Simulation summary

the reaction Al(CH3)2Cl* → Al(CH3)2* + Cl* on Al-terminated γ-TiAl(110) precovered with 8.8 Cl per nm², 1.37 nm² cell | optB88-vdW//rev-vdW-DF2 (remark: the same calculation in rev-vdW-DF2 missed its lab check on clean surfaces' barriers; the surface itself rearranges; the layer rearranges into a lower form than its reference; an adsorbed state may be short-lived; the barrier may be far too high, as the path may not begin at the reactant's lowest pose; counts from the reactant's rearranged layer; the search may have missed a lower arrangement of the layer; may include a further rebuilding of the surface; the layer is metastable; getting through the layer probably has a higher barrier) | activation energy from the adsorbed reactant: 1.41 eV
monoclinic HfO2 [P21/c], Te on O's site, on the O site with 3 Hf neighbours at a mean 2.08 Å, net spin 0 μB at charge +2 and 1 μB at charge +1 | DD-r2SCAN (remark: it has rearranged away from the named sites; one charge is never the lowest (negative U)) | configuration coordinate displacement ΔQ for the +2/+1 transition: 5.91 amu^½ Å | largest atom displacement on changing charge state, +2/+1: 0.37 Å